DFT results

Task: estimate the PBE0-D3(BJ) result for gaseous Zn(NiPr2)2.
Answer: dipole moment 0.00 D, HOMO energy -5.57 eV, theoretical HOMO-LUMO gap 5.34 eV, zero-point energy 1017.9 kJ/mol, standard entropy at 298 K 616 J/(mol K) and harmonic wavenumber of the strongest infrared band 3124 cm-1

Q: What does ωB97X-D3(BJ) give for gaseous SiHCl2OC(CH3)(CHC(CH3)(O))?
A: The dipole moment is 7.46 D.

Q: What does PBE0-D3(BJ) give for gaseous Si(allyl)Cl3?
A: The dipole moment is 1.79 D, the HOMO energy is -7.66 eV, the theoretical HOMO-LUMO gap is 7.11 eV, the zero-point energy is 200.7 kJ/mol, the standard entropy at 298 K is 408 J/(mol K) and the harmonic wavenumber of the strongest infrared band is 595 cm-1.

Q: What does ωB97M-V without VV10//ωB97X-D3(BJ) give for gaseous BCl3(NH3) (name: amminetrichloroboron)?
A: The dipole moment is 5.98 D.

Q: What does PBE0-D3(BJ) give for gaseous GeMe3(NMe2)?
A: The dipole moment is 0.67 D, the HOMO energy is -5.88 eV, the theoretical HOMO-LUMO gap is 5.60 eV, the zero-point energy is 503.4 kJ/mol, the standard entropy at 298 K is 446 J/(mol K) and the harmonic wavenumber of the strongest infrared band is 2937 cm-1.

Q: What does PBE0-D3(BJ) give for gaseous V(NtBu)(NEtMe)3?
A: The dipole moment is 0.40 D, the HOMO energy is -5.72 eV, the theoretical HOMO-LUMO gap is 4.85 eV, the zero-point energy is 1203.7 kJ/mol, the standard entropy at 298 K is 706 J/(mol K) and the harmonic wavenumber of the strongest infrared band is 1312 cm-1.

Task: estimate the scalar-relativistic r2SCAN result for an isolated pair of neutral Ba and Pt atoms (lowest electronic state found, positive if the Pt end is positive).
Answer: dipole moment (0.9 Å apart) 1.57 D, dipole moment (1 Å apart) -2.04 D, dipole moment (1.1 Å apart) -4.15 D, dipole moment (1.2 Å apart) -5.26 D, dipole moment (1.3 Å apart) -5.86 D and dipole moment (1.4 Å apart) -6.16 D

Q: What does scalar-relativistic r2SCAN give for the Cr–Rh pair (neutral atoms, isolated) (lowest electronic state found, positive if the Rh end is positive)?
A: The dipole moment (1.2 Å apart) is -0.62 D, the dipole moment (1.3 Å apart) is -0.73 D, the dipole moment (1.4 Å apart) is -0.80 D, the dipole moment (1.5 Å apart) is -0.94 D, the dipole moment (1.6 Å apart) is -0.34 D and the dipole moment (1.8 Å apart) is -0.64 D.